Calculated properties

reaction Mo((CH3)3CN)2(N(CH3)2)2* → Mo((CH3)3CN)2(CH3NCH2)(N(CH3)2)* + H* on Mo(110) precovered with 2.3 (CH3)3CN per nm², periodic surface cell of 1.75 square nanometres | harmonic transition-state theory on r²SCAN+rVV10//rev-vdW-DF2 (remark: the same calculation in rev-vdW-DF2 missed its lab check on clean surfaces' barriers; may be too fast, as any rise to the separated fragments isn't counted) | log10 of the forward rate constant in s⁻¹ (200 °C) 8.3 | log10 of the forward rate constant in s⁻¹ (300 °C) 9.0 | log10 of the forward rate constant in s⁻¹ (400 °C) 9.6
CCHNH* → CCHN* + H* on Co/Si-terminated CoSi2(110) | harmonic transition-state theory on r²SCAN+rVV10//rev-vdW-DF2 (remark: the same calculation in rev-vdW-DF2 missed its lab check on barriers) | log10 of the forward rate constant in s⁻¹ (200 °C) 1.1 | log10 of the forward rate constant in s⁻¹ (300 °C) 3.3 | log10 of the forward rate constant in s⁻¹ (400 °C) 4.8 | log10 of the backward rate constant in s⁻¹ (300 °C, per site at unit coverages) 3.8
Ir(acac)3(ad) + O(ad) → Ir(CH3C(O)CHC(CH2)O)(acac)2(ad) + OH(ad) at the iridium (100) surface, acac: acetylacetonate | harmonic transition-state theory on r²SCAN+rVV10//rev-vdW-DF2 (remark: the same calculation in rev-vdW-DF2 missed its lab check on barriers; the barrier may be too low, as DFT didn't follow the whole path) | log10 of the forward rate constant in s⁻¹ (200 °C, per site at unit coverages) 4.8 | log10 of the forward rate constant in s⁻¹ (300 °C, per site at unit coverages) 6.1 | log10 of the forward rate constant in s⁻¹ (400 °C, per site at unit coverages) 7.0 | log10 of the backward rate constant in s⁻¹ (300 °C, per site at unit coverages) -10.8
RhHF5* + H* → RhF5* + H2* step on the (111) surface of Rh | harmonic transition-state theory on r²SCAN+rVV10//rev-vdW-DF2 (remark: the same calculation in rev-vdW-DF2 missed its lab check on barriers; the path's real top is probably higher; probably too high; only an estimate, as no saddle converged; the slab's lower magnetic state isn't used) | log10 of the forward rate constant in s⁻¹ (200 °C, per site at unit coverages) 10.0 | log10 of the forward rate constant in s⁻¹ (300 °C, per site at unit coverages) 11.3 | log10 of the forward rate constant in s⁻¹ (400 °C, per site at unit coverages) 12.3 | log10 of the backward rate constant in s⁻¹ (300 °C, per site at unit coverages) 7.9
reaction Al(N(CH3)2)2(Me-amd)* → Al(N(CH3)2)2* + Me-amd* on Al-terminated NiAl(100), Me-amd: N,N'-dimethylacetamidinate | harmonic transition-state theory on RPBE//rev-vdW-DF2 (remark: the barrier may be far too high, as the path may not begin at the reactant's lowest pose) | log10 of the forward rate constant in s⁻¹ (200 °C) 8.3 | log10 of the forward rate constant in s⁻¹ (300 °C) 9.2 | log10 of the forward rate constant in s⁻¹ (400 °C) 9.8 | log10 of the backward rate constant in s⁻¹ (300 °C, per site at unit coverages) 5.7 | log10 of the reaction probability per collision from the gas (300 °C) -0.9
elementary step NH3(ad) → NH2(ad) + H(ad) on acac-modified Ru(10-15) (ligand density 1.8 nm⁻²), 1.69 nm² cell, acac: acetylacetonate | harmonic transition-state theory on rev-vdW-DF2 (remark: this method missed its lab check on clean surfaces' barriers) | log10 of the forward rate constant in s⁻¹ (200 °C) 2.1 | log10 of the forward rate constant in s⁻¹ (300 °C) 4.0 | log10 of the forward rate constant in s⁻¹ (400 °C) 5.3 | log10 of the backward rate constant in s⁻¹ (300 °C, per site at unit coverages) 0.5
cleavage of adsorbed Si2Cl6 to adsorbed SiCl2SiCl3 plus adsorbed Cl on Ni-terminated δ-Ni2Si(100) (b < a < c) precovered to 22.9 Ni per nm², periodic surface cell of 1.05 square nanometres | harmonic transition-state theory on rev-vdW-DF2 (remark: this method missed its lab check on clean surfaces' barriers; the saddle is mainly another motion than the bond's breaking; may be too fast, as any rise to the separated fragments isn't counted) | log10 of the forward rate constant in s⁻¹ (200 °C) 12.0 | log10 of the forward rate constant in s⁻¹ (300 °C) 12.0 | log10 of the forward rate constant in s⁻¹ (400 °C) 12.1 | log10 of the reaction probability per collision from the gas (300 °C) 0.0
Hf(NH)I3* → HfNI3* + H* on Hf/N-terminated HfN(100) | harmonic transition-state theory on optB88-vdW//rev-vdW-DF2 (remark: the same calculation in rev-vdW-DF2 missed its lab check on barriers) | log10 of the forward rate constant in s⁻¹ (200 °C) -4.5 | log10 of the forward rate constant in s⁻¹ (300 °C) -1.5 | log10 of the forward rate constant in s⁻¹ (400 °C) 0.6 | log10 of the backward rate constant in s⁻¹ (300 °C, per site at unit coverages) -0.5